compound	system	theory	remark	core-level Zr 3d5/2 binding-energy shift (relative to the substrate's own line) [eV]
hydroxylated (-111) face of monoclinic-phase ZrO2 bearing 4.5 bridging OH groups per square nanometer	surface Zr atom (bonded to 6 O, and to Br of the adsorbate; 1.7 Å below the adsorbate-free surface's top heavy atom) beside reacted HBr (split into Br (on Zr) and H (on O)), surface coverage 0.75 nm⁻²	HSE06 ΔSCF on r²SCAN+rVV10 geometries	its lab check passed, but had no case like this; other products may be lower; less sure for a transition metal in a compound	0.09